DFT results

## gas-phase reaction Si(CH2SiMe3)Cl3 → SiCl3 + CH2SiMe3
a collision-limit estimate on ωB97M-V//PBE0-D3(BJ) results
remark: not checked against measurements
log10(k∞,max/s⁻¹) at 200 °C: -24.2
log10(k∞,max/s⁻¹) at 300 °C: -16.3
log10(k∞,max/s⁻¹) at 400 °C: -10.9

## a shorted capacitor of polar (Pca21) ZrO2 (001) between Ir(111) electrodes, 8 cation planes thick, fcc Ir strained to fit the film, abrupt single-domain model, polarization counted from cubic fluorite
RPBE on r²SCAN+rVV10 geometries results
remark: the same calculation in HSE06 missed its lab check; the electrode is strained by up to 6.2%
electron injection barrier at the electrode from which the polarization points away: 2.31 eV
n-type Schottky barrier with polarisation pointing towards the interface: 2.05 eV
Φp (P pointing away from the interface): 1.65 eV
hole barrier Φh at the interface with positive bound polarization charge: 1.91 eV

## (0001) face of ruthenium with 25% of its hcp hollows filled by oxygen in a 2×2 superstructure, surface Ru atom (bonded to 9 Ru, and to I of the adsorbate; 1.2 Å below the adsorbate-free surface's top heavy atom; one of 2 alike) beside intact adsorbed HfI4, coverage 0.99 per nm²
r²SCAN+rVV10 results
remark: partly dissociated, with a bond stretched by over 18%; a bond of the surface opens
minimum Ru–Ru bond length: 2.57 angstrom
longest Ru-Ru bond distance: 2.73 angstrom
Ru–I bond length to the adsorbate: 2.78 angstrom

## Ru cluster with 5 atoms on Pt(111), unreacted with the surface
r²SCAN+rVV10 results
remark: this method missed its lab check
energy of the heaped or upright form less the flat-lying form: 0.54 eV

## low-density a-InGaZnO4 model with ρ = 5.24 g·cm⁻³, O atom (neighbours Ga at 1.84 Å (which has 4 O), Zn at 1.94 Å (4 O), In at 2.08 Å (5 O); 3.29 Å from the defect) at an O vacancy (charge 0; the missing O was bonded to 1 In, 1 Ga and 1 Zn; nearest metals Zn at 1.6 Å, Ga at 1.8 Å, In at 2.5 Å, Zn at 2.6 Å and In at 3.1 Å)
LAK on r²SCAN geometries results
remark: such values missed their lab check; a learned potential made the glass
electric quadrupole coupling constant C_Q of the O-17 nucleus: 3.98 MHz
EFG tensor asymmetry: 0.32

## 4H-carborundum, carbon divacancy (V_C–V_C), on the hexagonal site of C and the quasi-cubic site of C, net spin 0 μB at charge +2 and 1 μB at charge +1
DFT-HSE06 results
remark: such values missed their lab check
Franck–Condon relaxation energy in charge state +2 after a vertical transition from charge state +1: 0.54 eV
mean number of phonons emitted (Huang–Rhys factor) on relaxing in charge state +2 from the charge +1 geometry: 12
effective phonon energy ħΩ in charge state +2, along the +2/+1 configuration coordinate: 40 meV
Franck–Condon relaxation energy in charge state +1 after a vertical transition from charge state +2: 0.56 eV
mean number of phonons emitted (Huang–Rhys factor) on relaxing in charge state +1 from the charge +2 geometry: 11
effective phonon energy ħΩ in charge state +1, along the +2/+1 configuration coordinate: 43 meV

## clean (010) face of orthorhombic NiSi (Pnma, shortest axis b), Cl atom (bonded to Mo, and to Ni of the surface) of intact adsorbed MoO2Cl2, coverage 0.89 per nm²
PBEsol ΔSCF on r²SCAN+rVV10 geometries results
remark: not checked against measurements; the thin slab distorts; the surface is metastable, as it has a lower form
Cl 2p3/2 BE shift (after adding the work function of the surface without adsorbates, reference: Cl attached to Mo in MoO2Cl2 vapor): -3.15 eV

## HF-induced Si–Si bond scission in the silicon model cluster SiH(SiH3)2–SiH3 in the aqueous phase, 3 further explicit waters, etchant at 1 mol/L, direct path with no adduct
B3LYP-D4/C-PCM results
remark: this method missed its lab check
increase in Gibbs energy at 25 °C across the pair of points setting the barrier in ωB97M-V: 138.3 kJ/mol